transition-state theory on rev-vdW-DF2//r²SCAN+rVV10 (no better than guessing on published processes) gives the initial uptake of MoCl5 after the inhibitor pyridine (100 Pa; a layer with a one-molecule gap in each cell wherever it stays) on bare Mo(110) versus amorphous Si3N4 with surface densities of 4.3 nm⁻² NH2 and 4.3 nm⁻² NH (gas-phase precursor at a pressure of 10 Pa) (remark: this method missed its lab check on sticking probabilities; first steps on ideal surfaces, not a film's selectivity; one patch of a glass that a learned potential made; the slab has a lower form; this approach missed its lab check on selectivity; uptake on Mo(110) may be too high; uptake on Si3N4 may be too high) a log10 of the Mo(110)/Si3N4 uptake rate ratio at 250 °C of 0.0 and a log10 of the Mo(110)/Si3N4 uptake rate ratio at 400 °C of 0.4.